First-principles data

DD-PBE0 on HSE06 geometries run on α-quartz SiO2 in P3221, Zr on Si's site next to interstitial K, charge 0, spin 1/2, about C1 symmetry, nucleus: Zr with 4 O at 1.98 to 2.03 Å, part of the defect and with the most spin (remark: hardly checked against measurements for such a metal; this charge is never the stable one; the orbital term is left out, and may be large; the isotropic part lacks core polarization) finished: ⁹¹Zr anisotropic hyperfine coupling constant b (A∥ = a + 2b) = -4.18 MHz
r2SCAN on HSE06 geometries run on ordered Hf₀.₅Zr₀.₅O₂ in Pc, monoclinic, Si–N defect pair (Si_Hf–N_O), polar orthorhombic phase, Hf and Zr in alternate (001) planes, charge +2, spin 1/2, on the O site with 2 Hf and 2 Zr at a mean 2.19 Å, about C1 symmetry, nucleus: Zr with 6 O at 2.00 to 2.17 Å and 1 N at 2.39 Å, 2.39 Å from the atom with the most spin (remark: the isotropic part lacks core polarization; in a test radical the isotropic part was over 25% off the all-electron value) finished: ⁹¹Zr anisotropic hyperfine coupling constant b (A∥ = a + 2b) = 0.39 MHz